formula  space group  system  theory  remark  result
clean RuAl(110)  -  Cl atom (bonded to 2 Ru and Al of the surface) of reacted SiMe3Cl (split into C2H6Si (on Ru), CH3 (on Ru) and Cl (on Al and Ru)), coverage 1.00 per nm²  r2SCAN ΔSCF on r2SCAN+rVV10 geometries  its lab check passed, but had no case like this; other products may be lower  Fermi-referenced Cl 2p3/2 XPS binding energy calibrated to a single measured peak 198.84 eV
single Ru adatom on the Mo(110) surface alloy with 25 at.% Ag in the outermost layer  -  -  r2SCAN+rVV10  the adatom is metastable, as it's lower once it enters or rearranges the surface; the added element's arrangement is assumed  closest Mo separation at the energetically most favourable adsorption site 2.39 angstrom; perpendicular height over the clean surface's highest atom, in the most favorable site 1.28 angstrom; atoms-in-molecules (AIM) charge at the lowest-energy site -0.56 e; absolute Hirshfeld spin moment of the adatom at its most stable site 0.00 μB
bare tantalum (110) facet  -  etch step HF(g) → F (on 3 Ta) + H (on 3 Ta) (HF breaking its H-F bond), 1.23 nm² cell  rev-vdW-DF2//r2SCAN+rVV10  not checked against measurements  adsorption energy before reaction (negative if bound) -0.30 eV; energy change from the separated reactants to the product -2.82 eV
decomposition of adsorbed Al(N(CH$_3$)$_2$)F$_2$ to surface-bound Al(N(CH$_3$)$_2$)F and one F adatom on the Al-terminated (110) surface of Al$_3$Ta  -  -  optB88-vdW//rev-vdW-DF2  the same calculation in rev-vdW-DF2 missed its lab check; the top lies below the separated reactants or products  forward activation barrier from the adsorbed reactant 0.72 eV; apparent activation barrier, referenced to the gas-phase reactant -2.05 eV
polar orthorhombic HfO$_2$  Pca2$_1$, no. 29  magnesium in an interstitial position  r2SCAN with HSE06 band edges + a polaron self-interaction correction  the carriers may be the host's own; a lower state may be missing; a charge may not be stable  zero-phonon energy for hole capture at a centre of charge +1 4.86 eV; structural relaxation energy after a defect of charge +1 captures a hole 1.29 eV; average phonon energy for hole capture in charge state +1 56 meV; lower bound on the Huang–Rhys factor S for hole capture in charge state +1 23.2; classical barrier for nonradiative hole capture in charge state +1 2.46 eV; 300 K emission peak width (FWHM) for capture of a VBM hole by the +1 charge state 0.71 eV
clean (111) surface of copper  -  reaction Hf(NMe2)4 → Hf(NMe2)3* + NMe2* (Hf(NMe2)4 = tetrakis(dimethylamido)hafnium) at a full inhibitor layer of butanethiol (bound by BuSH → C4H9S* + ½ H2; 6.1 per nm²), 1.48 nm² cell, gas at 10 Pa  transition-state theory on r2SCAN+rVV10  not checked against measurements; a surface atom is drawn up, over an unknown barrier; from a constrained structure, not a true saddle; its electronic state is in doubt; the final products' energy is unknown; with estimated vibrations  log10 of the net turnover frequency in s⁻¹ at 150 °C, neglecting competing reactions -51.1; log10 of the net turnover frequency in s⁻¹ at 250 °C, neglecting competing reactions -42.4; log10 of the net turnover frequency in s⁻¹ at 350 °C, neglecting competing reactions -36.4
gas-phase dissociative electron attachment e⁻ + SiH2(NEt2)2 → SiH2(NEt2)⁻ + NEt2  -  -  PBE0-D3(BJ)//ωB97X-D3(BJ)  not checked against measurements  thermochemical threshold E$_{th}$(0 K) 2.72 eV
gaseous pyrazine  -  -  PBE0-D3(BJ)//ωB97X-D3(BJ)  -  vertical ionization energy 9.50 eV; adiabatic IP 9.06 eV
Ge  -  substitutional barium atom  DD-RSH-CAM  a further charge may be stable; this method missed its lab check  highest stable charge state 0.00 e
gas-phase DI channel e⁻ + CF$_2$ClI → 2e⁻ + CF$_2$I⁺ + Cl  -  -  r2SCAN-D4//ωB97X-D3(BJ)  -  thermochemical threshold E$_{th}$(0 K) 11.40 eV
gas-phase dissociation ZnMe2(PMe3)⁺ → ZnMe(PMe3)⁺ + CH3  -  -  ωB97M-V//ωB97X-D3(BJ)  not checked against measurements  energy of dissociation at 0 K 0.32 eV
ZrBr$_3$  P6$_3$/mcm, no. 193  -  optB88-vdW//rev-vdW-DF2  not checked against measurements; has imaginary modes; open d shells are described poorly without a U  Δ$_f$G at T = 200 °C, harmonic, referenced to Zr(s) + Br$_2$(g) at p(Br$_2$) = 1 bar -1.418 eV atom⁻¹; Δ$_f$G at T = 300 °C, harmonic, referenced to Zr(s) + Br$_2$(g) at p(Br$_2$) = 1 bar -1.360 eV atom⁻¹; Δ$_f$G at T = 400 °C, harmonic, referenced to Zr(s) + Br$_2$(g) at p(Br$_2$) = 1 bar -1.303 eV atom⁻¹
clean (0001) surface of ruthenium  -  tetrakis(dimethylamido)hafnium adsorbed on a full inhibitor layer of trichloro(propyl)silane (bound by Si(nPr)Cl3 → SiC3H7Cl* + 2 Cl*; 1.3 per nm²), 1.57 nm² cell  rev-vdW-DF2//r2SCAN+rVV10  not checked against measurements; the inhibitors move aside, over an unknown barrier  adsorption energy for molecular (undissociated) adsorption, negative if favourable -1.33 eV
clean (001) face of TiSi$_2$ in the C54 structure  -  Si atom (in C3H9Si; bonded to 3 C, and to Si of the surface) of reacted SiMe3Cl (split into C3H9Si (on Si and Ti) and Cl (on Ti)), coverage 0.64 per nm²  r2SCAN ΔSCF on r2SCAN+rVV10 geometries  its lab check passed, but had no case like this; the thin slab distorts; the surface is metastable, as it has a lower form; other products may be lower  Fermi-referenced Si 2p3/2 XPS binding energy calibrated to a single measured peak 100.08 eV; ΔE$_B$(Si 2p3/2) relative to the substrate line 1.10 eV; ΔBE_initial(Si 2p3/2) vs. substrate peak 0.14 eV; ΔBE_final(Si 2p3/2) vs. substrate peak 0.96 eV
a-InGaZnO$_4$ obtained at a quenching rate of 270 K ps⁻¹  -  O atom (of a hydroxyl; neighbours In at 2.17 Å (which has 6 O), In at 2.19 Å (3 O); H at 1.048 Å; 1.05 Å from the defect) at interstitial H (charge -1; as a hydroxyl; nearest metals Ga at 2.2 Å, In at 2.6 Å, In at 2.6 Å, Zn at 2.9 Å and In at 3.4 Å)  LAK on r2SCAN geometries  such values missed their lab check; a learned potential made the glass; it may ionize in a larger cell; metals trap two of the electrons, and in HSE06 such forms are almost never as stable as charge +1  ¹⁷O NMR quadrupolar coupling parameter C_Q 3.51 MHz; quadrupolar asymmetry parameter η$_Q$ 0.84
polar orthorhombic (Pca21) Hf$_{0.5}$Zr$_{0.5}$O$_2$ with Ge on 6.25% of the cation sites  -  clamped to the polar phase's (001) plane at +1% biaxial strain, in its own lowest orientation, one quasi-random Hf15Zr15Ge2O64 cell  r2SCAN+rVV10  not checked against measurements  shortest pseudocubic lattice parameter 4.996 angstrom; b$_{pc}$ (a$_{pc}$ ≤ b$_{pc}$ ≤ c$_{pc}$) 5.068 angstrom; longest pseudocubic axis 5.330 angstrom